Boltzmann equation in PET-MAD, on a structure that the potential relaxed and DFT didn't gives Pt3Zn2O8 (No. 186) (temperature: 300) a ratio of coherences' conductivity κ_C to total lattice thermal conductivity at 300 K (Boltzmann equation, machine-learned force field) of 3 %, a proportion of heat-carrying phonon scattering due to 4-phonon interactions at 300 K (Peierls-Boltzmann equation, machine-learning force field) of 7 % and a Λ_50 at 300 K (phonon BTE, MLIP) of 75.1 nm.